Computed values

According to r2SCAN+U, cubic MnZrF6 (Fm-3m) has a nearest neighbours (Zr–F) of 2.01 Å and a nearest neighbours (Mn–F) of 2.11 Å.
At the r²SCAN level, the Ti-V-Sn compound TiV2Sn (No. 40) shows a nearest neighbours (Ti–V) of 2.54 Å, a nearest neighbours (V–V) of 2.54 Å and a nearest neighbours (V–Sn) of 2.82 Å.
At the r²SCAN level, the francium zinc gallium fluoride FrZnGaF6 (No. 74) shows a nearest neighbours (Ga–F) of 1.87 Å, a nearest neighbours (Zn–F) of 1.97 Å and a nearest neighbours (Fr–F) of 3.12 Å.
At the r²SCAN level, Ra2YbSbO6 (No. 225) shows a nearest neighbours (Sb–O) of 2.01 Å, a nearest neighbours (Yb–O) of 2.23 Å and a nearest neighbours (Ra–O) of 3.00 Å.
At the r2SCAN+rVV10 level, Ba8As5H (No. 82) shows a nearest neighbours (Ba–As) of 3.21 Å and a nearest neighbours (Ba–H) of 3.29 Å.
According to r²SCAN, the La-Ga-Al compound La12Ga5Al (No. 71) has a nearest neighbours (Ga–Ga) of 2.58 Å, a nearest neighbours (La–Ga) of 3.10 Å and a nearest neighbours (La–Al) of 3.43 Å.
At the r2SCAN+U level, the cobalt iridium oxide Co2IrO6 (No. 136) shows a nearest neighbours (Co–O) of 1.87 Å and a nearest neighbours (Ir–O) of 1.89 Å.
At the r2SCAN+U+rVV10 level, CoGa2Br6Cl2 (No. 12) shows a nearest neighbours (Ga–Cl) of 2.22 Å, a nearest neighbours (Ga–Br) of 2.28 Å and a nearest neighbours (Co–Cl) of 2.50 Å.
At the r²SCAN level, CoFe2Se4 (Cm) shows a nearest neighbours (Fe–Se) of 2.40 Å and a nearest neighbours (Co–Se) of 2.42 Å.
At the r²SCAN level, the La-Y-Ga compound LaYGa6 (No. 123) shows a nearest neighbours (Ga–Ga) of 3.02 Å, a nearest neighbours (Y–Ga) of 3.02 Å and a nearest neighbours (La–Ga) of 3.08 Å.
According to r2SCAN+rVV10, La4BiNS2 (No. 63) has a nearest neighbours (La–N) of 2.29 Å, a nearest neighbours (La–S) of 2.93 Å and a nearest neighbours (La–Bi) of 3.35 Å.
According to r²SCAN, the zinc titanium oxide Zn2Ti3O8 (No. 186) has a nearest neighbours (Ti–O) of 1.91 Å and a nearest neighbours (Zn–O) of 1.95 Å.